{"formula": "WO(SO4)2", "sg": "P2_1/c", "xc": "r2SCAN+rVV10", "hole density of states mass [m_e]": 12, "effective density of valence states at 300 K [per cm³]": 1.1e+21, "distance to the next valence band [eV]": 0.00}
{"formula": "C8H6Cl2HgN4", "sg": "P2/c", "xc": "r2SCAN+rVV10", "hole density of states mass [m_e]": 6.5, "effective density of valence states at 300 K [per cm³]": 4.2e+20, "distance to the next valence band [eV]": 0.00}
{"formula": "LaTbNBr3", "sg": "C2/m", "xc": "r2SCAN+rVV10", "hole density of states mass [m_e]": 6.3, "effective density of valence states at 300 K [per cm³]": 3.9e+20, "distance to the next valence band [eV]": 0.32}
{"formula": "Cu4Ge3SiO12", "sg": "Pmm2", "xc": "r2SCAN+rVV10", "hole density of states mass [m_e]": 5.8, "effective density of valence states at 300 K [per cm³]": 3.5e+20, "distance to the next valence band of its spin [eV]": 0.00}
{"formula": "C14H24Ag2F4O4S4", "sg": "P-1", "xc": "r2SCAN+rVV10", "hole density of states mass [m_e]": 4.4, "effective density of valence states at 300 K [per cm³]": 2.3e+20, "distance to the next valence band [eV]": 0.09}
{"formula": "In2Te2S", "sg": "C2/m", "xc": "r2SCAN+rVV10", "hole density of states mass [m_e]": 1.3, "effective density of valence states at 300 K [per cm³]": 3.9e+19, "distance to the next valence band [eV]": 0.16}
{"formula": "BiPaS4", "sg": "C2/m", "xc": "r2SCAN+rVV10", "hole density of states mass [m_e]": 0.92, "effective density of valence states at 300 K [per cm³]": 2.2e+19, "distance to the next valence band [eV]": 0.54}
{"formula": "As4Se2S3", "sg": "C2/c", "xc": "r2SCAN+rVV10", "hole density of states mass [m_e]": 1.6, "effective density of valence states at 300 K [per cm³]": 5e+19, "distance to the next valence band [eV]": 0.67}
{"formula": "SrMg2I6", "sg": "C2/m", "xc": "r2SCAN+rVV10", "hole density of states mass [m_e]": 2.1, "effective density of valence states at 300 K [per cm³]": 7.5e+19, "distance to the next valence band [eV]": 0.00}
{"formula": "BiCdBr", "sg": "Cm", "xc": "r2SCAN+rVV10", "hole density of states mass [m_e]": 1.5, "effective density of valence states at 300 K [per cm³]": 4.8e+19, "distance to the next valence band [eV]": 0.49}
{"formula": "ScAlTe3", "sg": "Ama2", "xc": "r2SCAN+rVV10", "hole density of states mass [m_e]": 0.59, "effective density of valence states at 300 K [per cm³]": 1.1e+19, "distance to the next valence band [eV]": 0.27}
{"formula": "MgTcCl6", "sg": "C2/m", "xc": "r2SCAN+rVV10", "hole density of states mass [m_e]": 3.9, "effective density of valence states at 300 K [per cm³]": 1.9e+20, "distance to the next valence band of its spin [eV]": 0.12}
{"formula": "CaSbCl6", "sg": "C2/m", "xc": "r2SCAN+rVV10", "hole density of states mass [m_e]": 12, "effective density of valence states at 300 K [per cm³]": 1e+21, "distance to the next valence band of its spin [eV]": 1.28}
{"formula": "ScTeBr", "sg": "Pmmn", "xc": "r2SCAN+rVV10", "hole density of states mass [m_e]": 0.97, "effective density of valence states at 300 K [per cm³]": 2.4e+19, "distance to the next valence band [eV]": 0.67}
{"formula": "RbSb2F7", "sg": "P2_1/c", "xc": "r2SCAN+rVV10", "hole density of states mass [m_e]": 5.8, "effective density of valence states at 300 K [per cm³]": 3.5e+20, "distance to the next valence band [eV]": 0.00}
{"formula": "YAgBi2S5", "sg": "Cmc21", "xc": "r2SCAN+rVV10", "hole density of states mass [m_e]": 1.5, "effective density of valence states at 300 K [per cm³]": 4.5e+19, "distance to the next valence band [eV]": 0.24}
{"formula": "NiGeS3", "sg": "Amm2", "xc": "r2SCAN+rVV10", "hole density of states mass [m_e]": 1.9, "effective density of valence states at 300 K [per cm³]": 6.5e+19, "distance to the next valence band [eV]": 0.36}
{"formula": "ScTeI", "sg": "Pmmn", "xc": "r2SCAN+rVV10", "hole density of states mass [m_e]": 0.76, "effective density of valence states at 300 K [per cm³]": 1.7e+19, "distance to the next valence band [eV]": 0.23}
{"formula": "monoclinic SiAs", "sg": "C2/m", "xc": "r2SCAN+rVV10", "hole density of states mass [m_e]": 1.8, "effective density of valence states at 300 K [per cm³]": 6.1e+19, "distance to the next valence band [eV]": 0.38}
{"formula": "LuSBr", "sg": "Pmmn", "xc": "r2SCAN+rVV10", "hole density of states mass [m_e]": 1.3, "effective density of valence states at 300 K [per cm³]": 3.6e+19, "distance to the next valence band [eV]": 0.00}
{"formula": "C16H22N2O20P4Zn3", "sg": "P-1", "xc": "r2SCAN+rVV10", "hole density of states mass [m_e]": 11, "effective density of valence states at 300 K [per cm³]": 8.9e+20, "distance to the next valence band [eV]": 0.00}
{"formula": "HoB12H12", "sg": "C2/c", "xc": "r2SCAN meta-GGA", "hole density of states mass [m_e]": 8.5, "effective density of valence states at 300 K [per cm³]": 6.2e+20}
{"formula": "MgMoPoO6", "sg": "P21212", "xc": "r2SCAN+rVV10", "hole density of states mass [m_e]": 5.1, "effective density of valence states at 300 K [per cm³]": 2.9e+20, "distance to the next valence band [eV]": 0.09}
{"formula": "ordered SnTe0.25S0.75", "sg": "Pm", "xc": "r2SCAN+rVV10", "hole density of states mass [m_e]": 1.2, "effective density of valence states at 300 K [per cm³]": 3.3e+19, "distance to the next valence band [eV]": 0.73}
{"formula": "AsP3", "sg": "Pm", "xc": "r2SCAN+rVV10", "hole density of states mass [m_e]": 1.4, "effective density of valence states at 300 K [per cm³]": 4e+19, "distance to the next valence band [eV]": 1.28}
{"formula": "ZnSeBr", "sg": "P2/m", "xc": "r2SCAN+rVV10", "hole density of states mass [m_e]": 1.2, "effective density of valence states at 300 K [per cm³]": 3.2e+19, "distance to the next valence band [eV]": 0.78}
{"formula": "HgAu2S2", "sg": "C2/m", "xc": "r2SCAN+rVV10", "hole density of states mass [m_e]": 1.1, "effective density of valence states at 300 K [per cm³]": 3.1e+19, "distance to the next valence band [eV]": 0.23}
{"formula": "MnBrF", "sg": "P2_1/m", "xc": "r2SCAN+U+rVV10", "hole density of states mass [m_e]": 6.2, "effective density of valence states at 300 K [per cm³]": 3.9e+20, "distance to the next valence band of its spin [eV]": 0.00}
{"formula": "Sb3O4F", "sg": "Cc", "xc": "r2SCAN meta-GGA", "hole density of states mass [m_e]": 7.7, "effective density of valence states at 300 K [per cm³]": 5.4e+20, "distance to the next valence band [eV]": 0.45}
{"formula": "ErSeI", "sg": "Pmmn", "xc": "r2SCAN+rVV10", "hole density of states mass [m_e]": 1.6, "effective density of valence states at 300 K [per cm³]": 5.2e+19, "distance to the next valence band [eV]": 0.00}
{"formula": "C16H14O6Zn", "sg": "P21", "xc": "r2SCAN+rVV10", "hole density of states mass [m_e]": 8.5, "effective density of valence states at 300 K [per cm³]": 6.2e+20, "distance to the next valence band [eV]": 0.00}
{"formula": "IrHCl4", "sg": "C2/c", "xc": "r2SCAN+rVV10", "hole density of states mass [m_e]": 7.3, "effective density of valence states at 300 K [per cm³]": 5e+20, "distance to the next valence band [eV]": 0.04}